Calculated properties

TaSiC<sub>2</sub> [P6<sub>3</sub>mc, No. 186] by PET-OMat-S (machine-learned potential) -> minimum optical phonon frequency ω<sub>min</sub> at the Γ point (imaginary modes negative) 50.26 cm-1
BaSrCuO<sub>3</sub> [Imm2, No. 44] by SevenNet-0 (machine-learned potential) -> minimum optical phonon frequency ω<sub>min</sub> at the Γ point (imaginary modes negative) 88.99 cm-1
Ti<sub>3</sub>CN<sub>2</sub> [Cmmm, No. 65] by DFT-PBEsol -> minimum optical phonon frequency ω<sub>min</sub> at the Γ point (imaginary modes negative) 242.8 cm-1
NiZnInBi [P3m1] by MACE-MPA-0 (machine-learned potential) -> minimum optical phonon frequency ω<sub>min</sub> at the Γ point (imaginary modes negative) 89.05 cm-1
ZrMoN<sub>2</sub> [P-6m2, No. 187] by DFT-PBEsol -> minimum optical phonon frequency ω<sub>min</sub> at the Γ point (imaginary modes negative) 134.4 cm-1
MnCoPdNi [Pmm2, No. 25] by DFT-PBEsol -> minimum optical phonon frequency ω<sub>min</sub> at the Γ point (imaginary modes negative) 133.7 cm-1
FePd [P-6m2, No. 187] by MACE-MPA-0 (machine-learned potential) -> minimum optical phonon frequency ω<sub>min</sub> at the Γ point (imaginary modes negative) 116.5 cm-1
GaAlS<sub>3</sub> [C2/m, No. 12] by PET-MAD-S 1.6 (machine-learned potential) -> minimum optical phonon frequency ω<sub>min</sub> at the Γ point (imaginary modes negative) -31.72 cm-1
In2CO [P3m1] by SevenNet-l3i5 (machine-learned potential) -> minimum optical phonon frequency ω<sub>min</sub> at the Γ point (imaginary modes negative) 83.75 cm-1
InCu<sub>3</sub>O<sub>2</sub> [R-3m, No. 166] by DFT-PBEsol -> minimum optical phonon frequency ω<sub>min</sub> at the Γ point (imaginary modes negative) 73.88 cm-1
BiSbSeTe<sub>2</sub> [R3m, No. 160] by SevenNet-0+D3(BJ) (machine-learned potential) -> minimum optical phonon frequency ω<sub>min</sub> at the Γ point (imaginary modes negative) 38.96 cm-1
RuCoSi<sub>2</sub> [P4/mmm, No. 123] by SevenNet-0 (machine-learned potential) -> minimum optical phonon frequency ω<sub>min</sub> at the Γ point (imaginary modes negative) 59.69 cm-1